Calculated properties

HSE06 on r2SCAN geometries predicts that a Ga atom (bonded to 4 O; 2.99 Å from the defect) at an O vacancy (charge +2; the missing O was bonded to 2 In and 1 Ga; nearest metals In at 2.5 Å, Ga at 3.0 Å, In at 3.0 Å, Zn at 3.1 Å and In at 3.3 Å) in underdense amorphous InGaZnO4 of density 5.53 g/cm³ (remark: such values missed their lab check; a learned potential made the glass) has a ⁷¹Ga QCC (C_Q) of -28.3 MHz.